Calculated properties

HSE06 on r2SCAN+rVV10 geometries run on In-doped tetragonal (P42/nmc) HfO2 with In on 6.25% of cation sites and compensating vacancies on 1.56% of O sites, σ = 0, single SQS configuration, Hf30In2O63 (remark: the same calculation in r2SCAN+rVV10 missed its lab check; the tetragonal cell is distorted, and is tetragonal only on average) finished: energy relative to the polar Pca21 phase = 44.9 meV per formula unit
DFT (LDA) run on Sc-doped monoclinic ZrO2 (P21/c) with 6.25% of cation sites doped, charge-compensating O vacancies on 1.56% of O sites and uncompensated O vacancies on a further 1.56%, σ = 0, single SQS configuration, Zr30Sc2O62 (remark: not checked against measurements) finished: energy relative to the polar Pca21 phase = -32.2 meV per formula unit
HSE06 on r2SCAN+rVV10 geometries run on Sm-doped tetragonal (P42/nmc) ZrO2 with Sm on 18.8% of cation sites and compensating vacancies on 4.69% of O sites, σ = 0, single SQS configuration, Zr26Sm6O61 (remark: the same calculation in r2SCAN+rVV10 missed its lab check; the polar phase is strongly distorted; the tetragonal cell is distorted, and is tetragonal only on average; nearer to cubic than to tetragonal) finished: energy relative to the polar Pca21 phase = -48.1 meV per formula unit
DFT (r2SCAN) run on tetragonal (P42/nmc) Hf0.5Zr0.5O2 with Gd on 3.12% of the cation sites and Ta on 3.12% of the cation sites, stress-free, one quasi-random Hf15Zr15GdTaO64 cell (remark: the same calculation in r2SCAN+rVV10 missed its lab check) finished: energy relative to the polar Pca21 phase = 49.6 meV per formula unit
r2SCAN+rVV10 run on beryllium-doped ZrO2, monoclinic P21/c polymorph, 3.12% cation-site substitution, 1.56% of O sites vacant as compensation, σ = 0, single SQS configuration, Zr31BeO63 (remark: not checked against measurements) finished: energy relative to the polar Pca21 phase = -42.1 meV per formula unit
HSE06 on r2SCAN+rVV10 geometries run on aluminum-doped ZrO2, monoclinic P21/c polymorph, 6.25% cation-site substitution, 1.56% of O sites vacant as compensation, σ = 0, single SQS configuration, Zr30Al2O63 (remark: not checked against measurements) finished: energy relative to the polar Pca21 phase = -58.2 meV per formula unit
r2SCAN+rVV10 run on tetragonal (P42/nmc) Hf0.5Zr0.5O2 co-doped with Gd on 6.25% and Ga on 6.25% of the cation sites, with compensating vacancies on 3.12% of the O sites, σ = 0, single SQS configuration, Hf14Zr14Gd2Ga2O62 (remark: this method missed its lab check) finished: energy relative to the polar Pca21 phase = -22.1 meV per formula unit
DFT (LDA) run on lutetium-doped Hf0.5Zr0.5O2, monoclinic P21/c polymorph, 6.25% cation-site substitution, 1.56% of O sites vacant as compensation, σ = 0, single SQS configuration, Hf15Zr15Lu2O63 (remark: not checked against measurements) finished: energy relative to the polar Pca21 phase = -37.6 meV per formula unit
HSE06 on r2SCAN+rVV10 geometries run on antipolar o-Hf0.5Zr0.5O2 (Pbca) containing 6.25% Y and 6.25% Sc on a cation basis plus compensating V_O on 3.12% of the O sublattice, σ = 0, single SQS configuration, Hf14Zr14Y2Sc2O62 (remark: not checked against measurements; the polar phase is strongly distorted) finished: energy relative to the polar Pca21 phase = 2.2 meV per formula unit
DFT (r2SCAN) run on antipolar o-Hf0.5Zr0.5O2 (Pbca) containing 6.25% Ga and 6.25% Sc on a cation basis plus compensating V_O on 3.12% of the O sublattice, σ = 0, single SQS configuration, Hf14Zr14Ga2Sc2O62 (remark: not checked against measurements; a more distorted form of the stress-free polar phase is lower) finished: energy relative to the polar Pca21 phase = -6.0 meV per formula unit
r2SCAN+rVV10 run on monoclinic (P21/c) ZrO2 with Y on 12.5% of the cation sites and compensating vacancies on 3.12% of the O sites, with the dopants filling adjacent cation planes in turn, normal to the polar phase's a axis, relaxed lattice, Zr28Y4O62 simulation cell (remark: not checked against measurements; the polar phase is strongly distorted) finished: energy relative to the polar Pca21 phase = -11.0 meV per formula unit
DFT-PBEsol run on tetragonal (P42/nmc) HfO2 with La on 12.5% of the cation sites, Ti on 6.25% of the cation sites and compensating vacancies on 3.12% of the O sites, stress-free, one quasi-random Hf26La4Ti2O62 cell (remark: the same calculation in r2SCAN+rVV10 missed its lab check; the polar phase is strongly distorted; the tetragonal cell is distorted, and is tetragonal only on average) finished: energy relative to the polar Pca21 phase = -26.1 meV per formula unit
r2SCAN+rVV10 run on monoclinic HfO2, space group P21/c, with Sn substituted on 18.8% of the cation sublattice, σ = 0, single SQS configuration, Hf26Sn6O64 (remark: not checked against measurements) finished: energy relative to the polar Pca21 phase = -31.0 meV per formula unit
DFT (r2SCAN) run on Pbca-phase HfO2:Mo (Mo on 6.25% of cation sites) with compensating cation vacancies on 3.12% of cation sites, σ = 0, single SQS configuration, Hf29Mo2O64 (remark: not checked against measurements) finished: energy relative to the polar Pca21 phase = -7.4 meV per formula unit
DFT (r2SCAN) run on tetragonal (P42/nmc) HfO2 with Si on 6.25% of the cation sites and uncompensated vacancies on 3.12% of the O sites, stress-free, one quasi-random Hf30Si2O62 cell (remark: the same calculation in r2SCAN+rVV10 missed its lab check) finished: energy relative to the polar Pca21 phase = 4.1 meV per formula unit
DFT (LDA) run on Er-doped tetragonal (P42/nmc) Hf0.5Zr0.5O2 with Er on 12.5% of cation sites and compensating vacancies on 3.12% of O sites, σ = 0, single SQS configuration, Hf14Zr14Er4O62 (remark: the same calculation in r2SCAN+rVV10 missed its lab check) finished: energy relative to the polar Pca21 phase = -29.1 meV per formula unit